Computed values

According to DFT-PBEsol, ZnCdP4 [Pc] has an electron effective mass of 0.54 electron masses.
At the rSCAN level, TaGa2Al3 [P-4m2] shows a density of states within about 0.4 eV of the Fermi level of 0.397 states/eV per atom.